DFT results

formula; space group; functional; energy offset between the first and second valence bands [eV]
Tl2ZrI2Cl4; C2/m; r2SCAN+rVV10; 0.09
Ba2SrAs2; P-3m1; r2SCAN+rVV10; 0.93
Ta2RhIrGe2; Pm; r2SCAN meta-GGA; 0.00
NaTl3Mo2O8; P-3m1; r2SCAN meta-GGA; 0.88
MgZnTe2; Pmn21; r2SCAN+rVV10; 0.00
Li3PtIn3O8; R-3m; r2SCAN meta-GGA; 0.00
C₁₅H₁₃BrN₂O; P2₁, no. 4; r2SCAN+rVV10; 0.00
SrHfS₃; P2₁/m, no. 11; r2SCAN meta-GGA; 0.14
Ba3Sr9Al4O16F4; P422; r2SCAN meta-GGA; 0.00
AlNS₂Cl₆; P2₁/m, no. 11; r2SCAN+rVV10; 0.00
BaRh₂Ge₄S₆; Pbca, no. 61; r2SCAN meta-GGA; 0.00
La₃AsS₅Br₂; Cc, no. 9; r2SCAN+rVV10; 0.16